DFT results

r²SCAN+rVV10 predicts that triclinic UH4C8O6 in P-1 has an electrons per atom (filled shells, C 2p) of 2.6, a band centre from the valence band top (filled shells, C 2p) of -4.50 eV, an electrons per atom (filled shells, O 2p) of 4.5 and a band centre from the valence band top (filled shells, O 2p) of -3.22 eV.

r²SCAN+rVV10 predicts that hexagonal WMoTe3Se in P-6m2 has an electrons per atom (filled shells, Te 5p) of 4.1, a band centre from the valence band top (filled shells, Te 5p) of -3.25 eV, an electrons per atom (filled shells, Se 4p) of 4.2 and a band centre from the valence band top (filled shells, Se 4p) of -3.82 eV.